Computed values

formula; case; method; remark; mean nearest-neighbour distance of selenium [Å]; shortest bond length around Se [Å]; longest Se nearest-neighbor bond length [Å]; shift of Se away from its nominal lattice site [Å]; average nearest-neighbor distance of the replaced atom in the undoped crystal [Å]
InN (P63mc) with Se on 1.39% of the N sites (4.5×10²⁰ cm⁻³); periodic array of neutral dopants, at the undoped r2SCAN lattice, site symmetry 3m; DFT (r2SCAN); not checked against measurements; 2.571; 2.564; 2.593; 0.05; 2.163
P63mc phase of InN incorporating 2.0×10²¹ Se atoms per cm³ in place of 6.25% of its N atoms; neutral dopants in a periodic supercell, lattice constants fixed at the undoped r2SCAN values, 3m site symmetry; DFT (r2SCAN); not checked against measurements; 2.516; 2.499; 2.567; 0.17; 2.163